DFT results

With HISS, we obtain for the (10-10) surface of LaIr2PdAl4 (space group R-3m) (4.9 Å film) a calculated VBM–CBM gap of 0.00 eV.
With MACE-MPA-0 (machine-learned potential), we obtain for VMnGa (space group I4mm) an incompressibility of 146 GPa.